Calculated properties

B5N4As (space group Imm2) by HSE => density of states within about 0.4 eV of the Fermi energy 0.008 states/eV per atom